Formula & Symmetry & Method & Result \\
\hline
CoPt3Sb8 & R-3 & r²SCAN & net magnetic moment μ 0.0 Bohr magnetons per atom \\
Ru: the Ru(0001) surface with 1 C, 2 N and 2 H added, structure 47ab8d & - & PBEsol & net change in energy since the start -0.25 eV \\
InAs: the InAs(110) surface with 1 O and 1 Si added, structure 349c97 & - & PBEsol & net change in energy since the start 1.30 eV \\
BaInGaO$_{4}$ & Pnma, orthorhombic & r2SCAN+rVV10 & heat of formation -2.2 eV/atom \\